* B20-type MnGe, (001) slab, slab thickness = 7.1 Å: DFT-r2SCAN WF 4.4 eV
* BiSbSe3 [Cm], sheet, 2 layers: optB88-vdW (remark: doubtful) electron affinity 5.3 eV